zinc-blende gallium arsenide (No. 216), Si_As–Vac_As center, charge state 0, C1 symmetry
functional: PBEsol at r²SCAN's lattice
mean distance from Si to 4 Ga neighbours (for the defect's Si, 64-site cell, one k-point): 2.378 Å